Simulation summary

With r²SCAN+rVV10, we obtain for a short-circuited Ru(0001)/wurtzite Al0.67Sc0.33N(0001)/Ru(0001) capacitor (8 cation planes thick, ordered alloy with zigzag chains of the rarer cation, hcp Ru strained to fit the film, abrupt single-domain model, with 2/3 N added for each outermost cation at its top interface, polarized away from the top interface, at the interface that the polarization points away from) (remark: not checked against measurements) a N_contacts/A for N(film)–Ru(electrode) of 25.3 per nm², a shortest N(film)–Ru(electrode) distance of 1.87 Å, an average contact length d_avg from nitrogen in the film to ruthenium in the electrode of 2.02 Å, a N_contacts/A for Sc(film)–Ru(electrode) of 10.9 per nm², a shortest Sc(film)–Ru(electrode) distance of 3.01 Å and an average contact length d_avg from scandium in the film to ruthenium in the electrode of 3.47 Å.

With r²SCAN+rVV10, we obtain for a short-circuited Ru(0001)/wurtzite AlN(0001)/Ru(0001) capacitor (8 cation planes thick, hcp Ru strained to fit the film, abrupt single-domain model, with 2/3 N added for each outermost cation at its top interface, polarized away from the top interface, at the interface that the polarization points away from) (remark: not checked against measurements) a N_contacts/A for N(film)–Ru(electrode) of 28.0 per nm², a shortest N(film)–Ru(electrode) distance of 2.01 Å and an average contact length d_avg from nitrogen in the film to ruthenium in the electrode of 2.08 Å.